formula  symmetry  system  method  result
Zr3Co2Cu3  P-62m  -  DFT-r2SCAN  calculated E_g 0.0 eV
monoclinic Sb2AsS2  C2/m  Sb-site Mo (Mo_Sb) (3-fold site), 1 in every 12 substituted  rVV10  substitutional energy 1.7 eV